Compound & Space group & Method & Remark & Result \\
\hline
Ge (100) with a ScNiSb (100) overlayer & - & r2SCAN+rVV10 with HSE06 band edges & - & valence offset (film less substrate) -0.138 eV; conduction offset (film less substrate) -0.448 eV \\
spinel zinc gallate & Fd-3m, No. 227 & r2SCAN & - & calculated band gap 3.23 eV \\
BP (110) with a SrTe (100) overlayer & - & r2SCAN+rVV10 with HSE06 band edges & - & valence offset (film less substrate) -0.277 eV; conduction offset (film less substrate) -0.0296 eV \\
P63/mmc WSe2(0001) on P63mc CdSe(0001)A & - & r2SCAN+rVV10 & - & work of separation 0.328 J/m²; shortest distance across 3.28 Å; interface dipole -0.316 eV \\
MgBe2N2 (10-11) with a CuInO2 (11-20) overlayer & - & r2SCAN+rVV10 with HSE06 band edges & - & valence offset (film less substrate) -0.193 eV; conduction offset (film less substrate) -3.93 eV \\
AlPt on amorphous Al2O3 & - & r2SCAN & a learned potential made the glass; this method failed a lab check: effective work function on HfO₂ & effective work function 4.29 eV \\
TiO2 (100) (P42/mnm)/monoclinic Ga2O3 (100) stack & - & r2SCAN+rVV10 & - & work of separation 0.714 J/m²; shortest distance across 1.92 Å; interface dipole 0.551 eV \\
C2/m TaSb2(20-1) on F-43m CdSe(110) & - & r2SCAN+rVV10 & - & shortest distance across 2.76 Å; interface dipole 0.0358 eV \\
Ca (111)/Zn3Mo2O9 (001) stack & - & r2SCAN+rVV10 & this method failed a lab check: work of separation & work of separation 2.96 J/m² \\
I4/mmm Na4OI2(001) on Pm-3m BaSnO3(100) & - & r2SCAN+rVV10 with HSE06 band edges & - & valence offset (film less substrate) 1.69 eV; conduction offset (film less substrate) 2.83 eV \\
SiO2 (110) (I-42d) with a Ba4As2O (001) overlayer & - & r2SCAN+rVV10 with HSE06 band edges & - & valence offset (film less substrate) 5.98 eV; conduction offset (film less substrate) -0.716 eV \\
Ti(0001) on BaF2(111) (fluorite structure) & - & r2SCAN+rVV10 & - & spacing 1.53 Å \\
vertical PtSeTe/GeH heterostructure of monolayers & - & HSE06 with r2SCAN's spin-orbit shift & - & calculated lower sheet's gap 1.95 eV; calculated upper sheet's gap 1.13 eV \\
Li3NbO4 (100) with a Mg2NF (001) overlayer & - & r2SCAN+rVV10 with HSE06 band edges & - & valence offset (film less substrate) 2.06 eV; conduction offset (film less substrate) 0.249 eV \\
Au (111) bonded to AlF3 (11−20) (rhombohedral trifluoride structure) & - & r2SCAN+rVV10 & - & spacing 2.91 Å \\
LaMg2 (100)/TaMoN (001) stack & - & r2SCAN+rVV10 & - & work of separation 1.93 J/m²; shortest distance across 2.09 Å; contact potential 0.789 eV \\
P4/nmm BiOCl(001) on F-43m GaP(100) & - & r2SCAN+rVV10 & - & work of separation 0.443 J/m²; shortest distance across 2.88 Å; interface dipole -0.231 eV \\
NbGe2 on a Si (111) substrate & - & r2SCAN with HSE06 band edges & - & electron barrier 0.536 eV; hole barrier 0.583 eV \\
R-3m HgIn(10-14) on R-3m RbTbSe2(0001) & - & r2SCAN+rVV10 with HSE06 band edges & this method failed a lab check: a barrier's change between two metals on one substrate; 4f levels left out & electron barrier 0.902 eV; hole barrier 1.64 eV \\
MnSb (10-11)/PbClF (001) stack & - & r2SCAN+rVV10 & - & shortest distance across 2.39 Å; interface dipole -1.03 eV \\
LaSn3 (111)/Mo3Ge (111) stack & - & r2SCAN+rVV10 & - & work of separation 2.98 J/m²; shortest distance across 2.75 Å; contact potential -0.362 eV \\
PtCoO2 (0001) contact on Ba3As2O8 (0001) & - & r2SCAN+rVV10 with HSE06 band edges & this method failed a lab check: a barrier's change between two metals on one substrate & electron barrier 0.734 eV; hole barrier 5.54 eV \\
Os (0001) bonded to C-terminated W2C (110) (ζ-Fe2N structure) & - & r2SCAN+rVV10 & - & work of separation 4.11 J/m²; work of adhesion (at most twice the metal's surface energy) 4.11 J/m²; contact angle 82.7 degrees; spacing 1.66 Å \\
TaO2 (110) contact on PbF2 (111) & - & r2SCAN+rVV10 with HSE06 band edges & this method failed a lab check: a barrier's change between two metals on one substrate & electron barrier 0.984 eV; hole barrier 4.44 eV \\
SrNbO3 (010)/BaHfN2 (001) stack & - & r2SCAN+rVV10 & - & shortest distance across 2.10 Å; interface dipole 1.71 eV \\
vertical ZrSeS/MoTeSe heterostructure of monolayers & - & r2SCAN+rVV10 with HSE06 band edges & this method failed a lab check: barrier for holes & hole barrier from the lower sheet into the upper 0.441 eV \\
Xe (111) with a BaO2H2 (001) overlayer & - & r2SCAN+rVV10 with HSE06 band edges & - & valence offset (film less substrate) 2.25 eV; conduction offset (film less substrate) 1.76 eV \\
vertical MoS2/Sb2Te2Se heterostructure of monolayers & - & HSE06 with r2SCAN's spin-orbit shift & - & calculated lower sheet's gap 0.762 eV; calculated upper sheet's gap 2.07 eV \\
LaN (100)/Si (100) stack, lattice match 3 & - & r2SCAN+rVV10 & - & shortest distance across 1.77 Å; interface dipole -2.35 eV \\
CdGaON & Pca21 & r2SCAN & - & formation energy -0.93 eV/atom \\
Ti2AlC (0001) contact on InSb (111)A & - & r2SCAN+rVV10 with HSE06 band edges & this method failed a lab check: a barrier's change between two metals on one substrate & electron barrier 0.232 eV; hole barrier -0.143 eV \\
TiSi2 (111) (Fddd)/LaTe (100) stack & - & r2SCAN+rVV10 & - & work of separation 1.46 J/m²; shortest distance across 2.95 Å; contact potential 1.74 eV \\